DFT results

Mo vacancies on Si-terminated MoSi$_{2}$(101) (C11b), unreconstructed surface, lowest-energy termination | DFT (r2SCAN) (remark: not checked against measurements; its lowest form is Si vacancy plus Si on Mo's site; may depend on the cell's size; uses lower magnetic states in which it wasn't relaxed; this ideal face wouldn't be stable in equilibrium; may not be converged with the cell's size) | effective formation energy (against the bulk, stoichiometric crystal at 300 °C): 0.55 eV